{"formula": "Y2Al2GeSi", "sg": "Amm2", "xc": "DFT-r2SCAN", "bulk resistivity times mean free path along the axis where the product is largest [×10⁻¹⁶ Ω m²]": 32.6}
{"formula": "Ca3La3Ge4", "sg": "Amm2", "xc": "DFT-r2SCAN", "plasma frequency [eV]": 1.58, "RMS Fermi velocity [×10⁵ m/s]": 2.67, "bulk resistivity × electron mean free path [×10⁻¹⁶ Ω m²]": 54.0, "ħω_p,min [eV]": 0.94, "largest principal value of ω_p [eV]": 1.98, "product of resistivity and electron mean free path along the most favourable axis [×10⁻¹⁶ Ω m²]": 36.5}